First-principles data

Task: estimate the DFT (PBE) result for a substitutional Hf impurity at the Y site in LaYAl₂O₆ (space group R32) (sublattice concentration 1/4).
Answer: net spin moment of the cell 0.924 μB and largest spin moment on one atom 0.396 μB

Task: estimate the PBE+D3(BJ) result for a substitutional Fe impurity at the W site in WMoS₂Se₂ (space group P3̄m1) (sublattice concentration 1/6) (remark: doubtful: the moment doesn't fit the electron count, so bands are partly filled on this k-mesh).
Answer: net spin moment of the cell 2.114 μB and largest spin moment on one atom 1.373 μB